Calculated properties

r2SCAN+rVV10 predicts that Nb3Ru6AlNi2 in Immm has an electronic density of states near the Fermi level (within about 0.4 eV) of 1.032 states/eV per atom.

PBEsol gives Nb6Mo5Al in #71 an electronic density of states near the Fermi level (within about 0.4 eV) of 0.644 states/eV per atom.

optB88-vdW gives In4GaAlN3As3 in #8 (under 15 GPa pressure) (remark: doubtful: the cell's symmetry or starting geometry may have kept it from a lower structure) an electronic density of states near the Fermi level (within about 0.4 eV) of 0.192 states/eV per atom.

HSE06 predicts that Gd3MgCd12 in P-6m2 has an electronic density of states near the Fermi level (within about 0.4 eV) of 0.398 states/eV per atom, a spin polarisation in the vicinity of the Fermi level of -12.40 % and a largest local spin magnetic moment μ_spin of 7.327 μ_B.

SOGGA predicts that CoAuAgSn2 in #156 (spin-polarized, FM) has an electronic density of states near the Fermi level (within about 0.4 eV) of 0.443 states/eV per atom and a largest local spin magnetic moment μ_spin of 0.000 μ_B.

vdW-DF3-opt1 gives HfMo6P4 in #187 an electronic density of states near the Fermi level (within about 0.4 eV) of 0.675 states/eV per atom.

HSE06 predicts that WTiSSe2Te in #156 has an electronic density of states near the Fermi level (within about 0.4 eV) of 0.245 states/eV per atom.

PBEsol gives Fe2GaC in #187 ((10-10) in-plane biaxial strain of -3%) an electronic density of states near the Fermi level (within about 0.4 eV) of 0.655 states/eV per atom, a largest local spin magnetic moment μ_spin of 1.152 μ_B, a strain energy per atom of 18.23 meV/atom and an avg. in-plane stress (+ = tension) of -10.23 GPa.

PBEsol predicts that La4Ni3PdO10 in P-1 has an electronic density of states near the Fermi level (within about 0.4 eV) of 0.232 states/eV per atom, a spin polarisation in the vicinity of the Fermi level of -37.24 % and a largest local spin magnetic moment μ_spin of 1.113 μ_B.

optPBE-vdW gives RhNiCu2Al4 in #71 an electronic density of states near the Fermi level (within about 0.4 eV) of 0.299 states/eV per atom.

r2SCAN predicts that Pd5AuCu8 in #38 (under 10 GPa pressure) has an electronic density of states near the Fermi level (within about 0.4 eV) of 0.362 states/eV per atom.

PBEsol predicts that NbZrGe2O8 in #111 has an electronic density of states near the Fermi level (within about 0.4 eV) of 0.149 states/eV per atom.

r2SCAN gives Pt10CoNi in #10 (remark: not the ground state; doubtful) an electronic density of states near the Fermi level (within about 0.4 eV) of 0.893 states/eV per atom and a largest local spin magnetic moment μ_spin of 2.400 μ_B.

SCAN predicts that Ru2NiCuAl2 in #99 (under 5 GPa pressure) has an electronic density of states near the Fermi level (within about 0.4 eV) of 0.795 states/eV per atom.

r2SCAN predicts that Sc3YN2 in #194 has an electronic density of states near the Fermi level (within about 0.4 eV) of 0.725 states/eV per atom.

PBEsol predicts that CoNi5O8 in F-43m (-2% biaxial strain in the (111) plane) (remark: doubtful) has an electronic density of states near the Fermi level (within about 0.4 eV) of 0.465 states/eV per atom, a spin polarisation in the vicinity of the Fermi level of -75.14 %, a largest local spin magnetic moment μ_spin of 2.190 μ_B, a strain energy per atom of 7.446 meV/atom and an avg. in-plane stress (+ = tension) of -6.257 GPa.